optB88-vdW//rev-vdW-DF2 run on Co(CO)3(NO)* → Co(CO)3* + NO* over CoSi(100) terminated by Co and Si, I precoverage 4.3 nm⁻², surface cell area 1.17 nm² (remark: the same calculation in rev-vdW-DF2 missed its lab check on clean surfaces' barriers; any barrier to entering the layer is left out) finished: E_a,app (from the gas-phase reactant) = -1.26 eV
RPBE//rev-vdW-DF2 run on the reaction Ir(cod)(Cp)* → Ir(cod)* + (Cp)* on Ir(111) precovered with 5.6 CO per nm², 1.61 nm² cell, cod: 1,5-cyclooctadiene (remark: the path may rise further; any barrier to entering the layer is left out; only an estimate, as no saddle converged) finished: E_a,app (from the gas-phase reactant) = 1.64 eV
optB88-vdW//rev-vdW-DF2 run on surface dissociation step AlH2(CH3)* + * → AlH(CH3)* + H* on Al/Ru-terminated RuAl(110) (remark: the same calculation in rev-vdW-DF2 missed its lab check) finished: E_a,app (from the gas-phase reactant) = -3.73 eV
optB88-vdW//rev-vdW-DF2 run on reaction Co(tmeda)Cl2* → Co(CH3N(CH3)CH2CHN(CH3)CH3)Cl2* + H* on Si-terminated CoSi2(111) precovered with 8.1 Cl per nm², 1.49 nm² cell, tmeda: tetramethylethylenediamine (remark: the same calculation in rev-vdW-DF2 missed its lab check on clean surfaces' barriers; the barrier may be far too high, as the path may not begin at the reactant's lowest pose; the surface itself rearranges) finished: E_a,app (from the gas-phase reactant) = 1.19 eV
r2SCAN+rVV10//rev-vdW-DF2 run on RhCl(PF3)2(a) → RhCl(PF3)(a) + PF3(a) on aluminum-precovered rhodium (111) at 11.4 Al nm⁻², surface cell area 1.57 nm² (remark: the same calculation in rev-vdW-DF2 missed its lab check on clean surfaces' barriers; the surface itself rearranges; counts from the reactant's rearranged layer; the top may be too high, as its layer is in a higher form than the reactant's; the search may have missed a lower arrangement of the layer; the slab's lower magnetic state isn't used) finished: E_a,app (from the gas-phase reactant) = -3.66 eV
r2SCAN+rVV10//rev-vdW-DF2 run on the reaction CH3OH* → CH3O* + H* on Mo(110) precovered with 1.1 PhMe per nm², 1.75 nm² cell (remark: the same calculation in rev-vdW-DF2 missed its lab check on clean surfaces' barriers; any barrier to entering the layer is left out) finished: E_a,app (from the gas-phase reactant) = -0.61 eV
rev-vdW-DF2 run on reaction Si2H6* → 2 SiH3* on Ni/Si-terminated NiSi(111) precovered with 1.3 iPr-amd per nm², 1.54 nm² cell, iPr-amd: N,N'-diisopropylacetamidinate (remark: this method missed its lab check on clean surfaces' barriers; any barrier to entering the layer is left out) finished: E_a,app (from the gas-phase reactant) = 0.11 eV
rev-vdW-DF2 run on the reaction Si2H6* → SiH3SiH2* + H* on Si-terminated tetragonal MoSi2(112) precovered with 9.7 CO per nm², 1.24 nm² cell (remark: this method missed its lab check on clean surfaces' barriers; the layer has a lower arrangement that the search missed; the surface itself rearranges; the layer rearranges into a higher form than its reference, and a lower one may exist; may include a further rebuilding of the surface; a lower path may have been missed; any barrier to entering the layer is left out; the top lies below the separated reactants or products) finished: E_a,app (from the gas-phase reactant) = -0.02 eV
RPBE//rev-vdW-DF2 run on reaction Ti(N(CH3)2)4* → Ti(CH3NCH2)(N(CH3)2)3* + H* on Si-terminated C54-TiSi2(111) precovered with 7.7 CH3 per nm², surface cell area 1.82 nm² (remark: the surface itself rearranges) finished: E_a,app (from the gas-phase reactant) = 2.54 eV
r2SCAN+rVV10//rev-vdW-DF2 run on reaction Ru(hfac)2(CO)2* → Ru(hfac)2(CO)* + CO* on Ru(0001) precovered with 0.6 hfac per nm², 1.59 nm² cell, hfac: hexafluoroacetylacetonate (remark: the same calculation in rev-vdW-DF2 missed its lab check on clean surfaces' barriers; any barrier to entering the layer is left out) finished: E_a,app (from the gas-phase reactant) = -4.02 eV
RPBE//rev-vdW-DF2 run on AlH(CH3)2(ads) → Al(CH3)2(ads) + H(ads) on Al3Ti(110) (Al termination, Br precoverage 8.6 nm⁻²), surface cell area 1.4 nm² (remark: the layer has a lower arrangement that the search missed; the surface itself rearranges; counts from the reactant's rearranged layer; may include a further rebuilding of the surface; a lower path, on which other bonds change too, may exist; any barrier to entering the layer is left out) finished: E_a,app (from the gas-phase reactant) = 0.39 eV
rev-vdW-DF2 run on Al(acac)(CH3)2 → Al(CH3)2 + acac, all adsorbed on Pt(111), acac: acetylacetonate (remark: this method missed its lab check; a reactant or product has no intact minimum; further bonds break past the saddle) finished: E_a,app (from the gas-phase reactant) = -1.04 eV
rev-vdW-DF2 run on Al(C2H5)3* → Al(C2H5)2* + C2H5* step on a mixed Al/Ir-terminated IrAl(110) slab carrying 2.9 co-adsorbed PF3 per nm², surface cell area 1.02 nm² (remark: this method missed its lab check on clean surfaces' barriers; the barrier may be far too high, as the path may not begin at the reactant's lowest pose; the saddle has no imaginary mode on a rigid slab) finished: E_a,app (from the gas-phase reactant) = -0.87 eV
RPBE//rev-vdW-DF2 run on splitting of chemisorbed Si3H8 into adsorbed SiH3SiHSiH3 and a hydrogen adatom on Si-terminated Mo5Si3(110) (remark: it probably has a faster way to split; a reactant or product has no intact minimum) finished: E_a,app (from the gas-phase reactant) = 0.37 eV
RPBE//rev-vdW-DF2 run on surface reaction SiH3CH3* → SiH2CH3* + H* on CsCl-type RuSi (110), Ru/Si-terminated, carrying 13.4 O per nm² beforehand, surface cell area 0.97 nm² (remark: the layer has a lower arrangement that the search missed; the surface itself rearranges; counts from the reactant's rearranged layer; the top may be too high, as its layer is in a higher form than the reactant's; may include a further rebuilding of the surface; the barrier may be too low, as DFT didn't follow the whole path) finished: E_a,app (from the gas-phase reactant) = 2.15 eV
r2SCAN+rVV10//rev-vdW-DF2 run on MoOCl4* scission to MoOCl3* + Cl* on Si-terminated Mo3Si (110) precovered by 7.4 Cl nm⁻², surface cell area 1.35 nm² (remark: the same calculation in rev-vdW-DF2 missed its lab check on clean surfaces' barriers; the layer rearranges into a higher form than its reference, and a lower one may exist; any barrier to entering the layer is left out; only an estimate, as no saddle converged) finished: E_a,app (from the gas-phase reactant) = -0.02 eV
RPBE//rev-vdW-DF2 run on Si3H8(ads) → SiH3SiHSiH3(ads) + H(ads) on Si-terminated RhSi(011), MnP structure with axes b < a < c, at an F precoverage of 10.1 nm⁻², surface cell area 1.58 nm² (remark: the layer has a lower arrangement that the search missed; the surface itself rearranges; counts from the reactant's rearranged layer; the top may be too high, as its layer is in a higher form than the reactant's; may include a further rebuilding of the surface; any barrier to entering the layer is left out; DFT didn't follow the whole path) finished: E_a,app (from the gas-phase reactant) = 0.82 eV
optB88-vdW//rev-vdW-DF2 run on SiI3N(CH3)2* → N(CH3)2* + SiI3* step on the ScSi(010) slab with Sc and Si in its terminating layer (bulk axis order c < a < b) (remark: the same calculation in rev-vdW-DF2 missed its lab check; it probably has a faster way to split; only an estimate, as no saddle converged; a reactant or product has no intact minimum) finished: E_a,app (from the gas-phase reactant) = -1.46 eV
rev-vdW-DF2 run on the reaction NiCp(NO)* → Ni(cyclo[CCHCHCHCH])(NO)* + H* on Al/Ni-terminated NiAl(110) precovered with 10.7 H per nm², 0.94 nm² cell (remark: this method missed its lab check on clean surfaces' barriers; the barrier may be too high, as the path starts above the reactants' lowest state; the layer rearranges into a higher form than its reference, and a lower one may exist) finished: E_a,app (from the gas-phase reactant) = 0.31 eV, transition-state energy relative to that on the clean surface, both referenced to the gas phase = 0.87 eV
rev-vdW-DF2 run on Si2H6* → 2 SiH3* over Si-terminated NiSi2(111) bearing 7.8 CO per nm², surface cell area 1.15 nm² (remark: this method missed its lab check on clean surfaces' barriers; the layer has a lower arrangement that the search missed; counts from the reactant's rearranged layer; the top may be too high, as its layer is in a higher form than the reactant's; the layer is metastable) finished: E_a,app (from the gas-phase reactant) = 0.86 eV, transition-state energy relative to that on the clean surface, both referenced to the gas phase = 0.39 eV
r2SCAN+rVV10//rev-vdW-DF2 run on reaction Sc(MeCp)3* → Sc(cyclo[C(CH2)CHCHCHCH])(MeCp)2* + H* on Al/Sc-terminated Al3Sc(111) precovered with 2.0 (MeCp) per nm², surface cell area 2.03 nm² (remark: the same calculation in rev-vdW-DF2 missed its lab check on clean surfaces' barriers; the surface itself rearranges; any barrier to entering the layer is left out) finished: E_a,app (from the gas-phase reactant) = 0.01 eV
optB88-vdW//rev-vdW-DF2 run on SiH2Cl2(ads) → SiH2Cl(ads) + Cl(ads) on NbSi2(10-12) (Si termination, F precoverage 16.3 nm⁻²), surface cell area 1.53 nm² (remark: the same calculation in rev-vdW-DF2 missed its lab check on clean surfaces' barriers; the layer has a lower arrangement that the search missed; the barrier may be far too high, as the path may not begin at the reactant's lowest pose; the surface itself rearranges; counts from the reactant's rearranged layer; the top may be too high, as its layer is in a higher form than the reactant's; may include a further rebuilding of the surface) finished: E_a,app (from the gas-phase reactant) = 4.88 eV
r2SCAN+rVV10//rev-vdW-DF2 run on surface reaction WOCl4* → WOCl3* + Cl* on silicon-terminated tetragonal WSi2(112) precovered with 4.8 CH3/nm², surface cell area 1.24 nm² (remark: the same calculation in rev-vdW-DF2 missed its lab check on clean surfaces' barriers; the surface itself rearranges; the layer rearranges into a higher form than its reference, and a lower one may exist; DFT didn't follow the whole path) finished: E_a,app (from the gas-phase reactant) = 0.41 eV
optB88-vdW//rev-vdW-DF2 run on reaction TiCpCl3* → TiCl3* + (Cp)* on Al-terminated γ-TiAl(110) precovered with 6.6 H per nm², surface cell area 1.37 nm² (remark: the same calculation in rev-vdW-DF2 missed its lab check on clean surfaces' barriers; counts from the reactant's rearranged layer; the top may be too high, as its layer is in a higher form than the reactant's; DFT didn't follow the whole path) finished: E_a,app (from the gas-phase reactant) = -0.86 eV